{"formula": "monoclinic HfO2", "sg": "No. 14", "case": "S-H pair (S_O–H_i), on the O site with 3 Hf neighbours at a mean 2.08 Å, net spin 0 μB at charge +3 and 1 μB at charge +2", "xc": "HISS", "remark": "it has rearranged away from the named sites; a lower electronic state was found; one charge is never the lowest (negative U); the host also self-traps holes; such values missed their lab check", "Eem for hole capture at q = +2 (vertical, if radiative) [eV]": 0.18, "vertical absorption energy for exciting a valence band electron to the defect at charge +3 [eV]": 5.39}
{"formula": "β-Ga2O3", "sg": "No. 12", "case": "C-H pair (C_O–H_i), on the O site with 3 Ga neighbours at a mean 1.91 Å, net spin 1 μB at charge 0 and 0 μB at charge -1", "xc": "r²SCAN", "remark": "one charge is never the lowest (negative U); the host also self-traps holes; such energies were too low in their lab check", "Eem for hole capture at q = -1 (vertical, if radiative) [eV]": 0.74, "vertical absorption energy for exciting a valence band electron to the defect at charge 0 [eV]": 2.76}
{"formula": "alpha-Al2O3", "sg": "R-3c", "case": "C on O's site, net spin 1 μB at charge +1 and 2 μB at charge 0", "xc": "DD-r2SCAN", "remark": "one charge is never the lowest (negative U); a lower electronic state was found; such values missed their lab check", "vertical emission energy for radiative capture of an electron by the defect in charge state +1 [eV]": 1.05, "vertical photoionization energy for electron emission from charge state 0 [eV]": 8.33, "Eem for hole capture at q = 0 (vertical, if radiative) [eV]": 1.81, "vertical absorption energy for exciting a valence band electron to the defect at charge +1 [eV]": 9.10}
{"formula": "hexagonal GaN", "case": "Ca-Cd pair (Ca_Ga–Cd_Ga), net spin 1 μB at charge -1 and 0 μB at charge -2, in a metastable form at charge -2", "xc": "r²SCAN", "remark": "the pair isn't bound at some charges; such energies were too low in their lab check", "vertical emission energy for radiative capture of an electron by the defect in charge state -1 [eV]": 1.01, "vertical photoionization energy for electron emission from charge state -2 [eV]": 1.77, "Eem for hole capture at q = -2 (vertical, if radiative) [eV]": 0.59, "vertical absorption energy for exciting a valence band electron to the defect at charge -1 [eV]": 1.35}
{"formula": "C", "sg": "Fd-3m", "case": "Li on C's site, net spin 1 μB at charge -2 and 0 μB at charge -3", "xc": "r²SCAN", "remark": "an unsure charge correction; such energies were too low in their lab check", "vertical emission energy for radiative capture of an electron by the defect in charge state -2 [eV]": 0.28, "vertical photoionization energy for electron emission from charge state -3 [eV]": 0.67, "Eem for hole capture at q = -3 (vertical, if radiative) [eV]": 3.69, "vertical absorption energy for exciting a valence band electron to the defect at charge -2 [eV]": 4.08}
{"formula": "ordered Hf0.5Zr0.5O2", "sg": "No. 7", "case": "C at the O position (C_O), on the O site with 2 Hf + 2 Zr neighbours at a mean 2.19 Å, and after taking an electron on the O site with 2 Hf + 2 Zr neighbours at a mean 2.19 Å, net spin 0 μB at charge +4 and 1 μB at charge +3, in a metastable form at charge +3", "xc": "r²SCAN", "remark": "it has rearranged away from the named sites; the host also self-traps holes; such energies were too low in their lab check", "Eem for hole capture at q = +3 (vertical, if radiative) [eV]": 2.24}
{"formula": "wurtzite AlN", "case": "Ge-vacancy pair (Ge_Al–V_N), net spin 0 μB at charge 0 and 1 μB at charge -1, in a metastable form at charge 0", "xc": "DD-r2SCAN", "remark": "one charge is never the lowest (negative U); such values missed their lab check", "vertical emission energy for radiative capture of an electron by the defect in charge state 0 [eV]": 0.62, "vertical photoionization energy for electron emission from charge state -1 [eV]": 2.26, "Eem for hole capture at q = -1 (vertical, if radiative) [eV]": 4.39, "vertical absorption energy for exciting a valence band electron to the defect at charge 0 [eV]": 6.03}
{"formula": "beta-Si3N4", "case": "B-vacancy pair (B_Si–V_N), on the N site with 3 Si neighbours at a mean 1.73 Å, net spin 0 μB at charge +2 and 1 μB at charge +1", "xc": "HSE06", "remark": "one charge is never the lowest (negative U); such energies were too low in their lab check", "vertical emission energy for radiative capture of an electron by the defect in charge state +2 [eV]": 1.92, "vertical absorption energy for exciting a valence band electron to the defect at charge +2 [eV]": 3.85}
{"formula": "monoclinic ZrO2", "sg": "P21/c", "case": "Ba on Zr's site, net spin 1 μB at charge -1 and 0 μB at charge -2", "xc": "HISS", "remark": "one charge is never the lowest (negative U); such values missed their lab check", "vertical emission energy for radiative capture of an electron by the defect in charge state -1 [eV]": 2.42, "vertical photoionization energy for electron emission from charge state -2 [eV]": 5.66}
{"formula": "rock-salt MgO", "case": "Tc at the Mg position (Tc_Mg), net spin 3 μB at charge +2 and 2 μB at charge +1", "xc": "r²SCAN", "remark": "such energies were too low in their lab check", "vertical emission energy for radiative capture of an electron by the defect in charge state +2 [eV]": 2.22, "vertical photoionization energy for electron emission from charge state +1 [eV]": 4.48, "Eem for hole capture at q = +1 (vertical, if radiative) [eV]": 1.21, "vertical absorption energy for exciting a valence band electron to the defect at charge +2 [eV]": 3.47}
{"formula": "hexagonal La2O3", "sg": "P-3m1", "case": "N on O's site, net spin 1 μB at charge 0 and 0 μB at charge -1", "xc": "HISS", "remark": "the host also self-traps holes; such values missed their lab check", "Eem for hole capture at q = -1 (vertical, if radiative) [eV]": 2.11, "vertical absorption energy for exciting a valence band electron to the defect at charge 0 [eV]": 3.95}
{"formula": "cubic In2O3", "case": "Ag at the In position (Ag_In), on the In site with 6 O neighbours at a mean 2.19 Å, net spin 1 μB at charge +1 and 0 μB at charge 0, in a metastable form at charge +1", "xc": "HSE06", "remark": "such energies were too low in their lab check", "vertical emission energy for radiative capture of an electron by the defect in charge state +1 [eV]": 1.09, "vertical photoionization energy for electron emission from charge state 0 [eV]": 2.53}
{"formula": "4H-SiC", "sg": "No. 186", "case": "Sc-vacancy pair (Sc_Si–V_Si), on the hexagonal site of Si and the quasi-cubic site of Si, net spin 2 μB at charge -1 and 3 μB at charge -2, in a metastable form at charge -1", "xc": "HISS", "remark": "the same atoms are lower as another defect; may be a broken-symmetry spin state; the spin is unsure; the pair isn't bound at some charges; such values missed their lab check", "vertical emission energy for radiative capture of an electron by the defect in charge state -1 [eV]": 1.30, "vertical photoionization energy for electron emission from charge state -2 [eV]": 1.80, "Eem for hole capture at q = -2 (vertical, if radiative) [eV]": 1.88, "vertical absorption energy for exciting a valence band electron to the defect at charge -1 [eV]": 2.38}
{"formula": "rhombohedral perovskite LaAlO3", "case": "Co at the Al position (Co_Al), net spin 1 μB at charge +1 and 0 μB at charge 0", "xc": "HISS", "remark": "such values missed their lab check", "vertical emission energy for radiative capture of an electron by the defect in charge state +1 [eV]": 4.14, "vertical photoionization energy for electron emission from charge state 0 [eV]": 5.90, "Eem for hole capture at q = 0 (vertical, if radiative) [eV]": 0.26, "vertical absorption energy for exciting a valence band electron to the defect at charge +1 [eV]": 2.02}
{"formula": "c-Si", "case": "Al-C pair (Al_Si–C_i), net spin 0 μB at charge +1 and 1 μB at charge 0, in a metastable form at charge 0", "xc": "HISS", "remark": "it has rearranged away from the named sites; the same atoms are lower as another defect; such values missed their lab check", "vertical emission energy for radiative capture of an electron by the defect in charge state +1 [eV]": 0.58, "vertical photoionization energy for electron emission from charge state 0 [eV]": 0.70, "Eem for hole capture at q = 0 (vertical, if radiative) [eV]": 0.72, "vertical absorption energy for exciting a valence band electron to the defect at charge +1 [eV]": 0.84}
{"formula": "alpha-quartz SiO2", "sg": "No. 154", "case": "N-F pair (N_O–F_i), net spin 1 μB at charge -1 and 0 μB at charge -2", "xc": "r²SCAN", "remark": "it has rearranged away from the named sites; the pair isn't bound at some charges; such energies were too low in their lab check", "vertical emission energy for radiative capture of an electron by the defect in charge state -1 [eV]": 0.29, "vertical photoionization energy for electron emission from charge state -2 [eV]": 4.24, "Eem for hole capture at q = -2 (vertical, if radiative) [eV]": 2.37, "vertical absorption energy for exciting a valence band electron to the defect at charge -1 [eV]": 6.32}